Calculated properties

According to vdW-DF2, the (1 0 0) surface of In2GeTe6 in C2/c, No. 15 (thickness t = 12.4 Å) has an E_vac − E_VBM of 5.10 eV.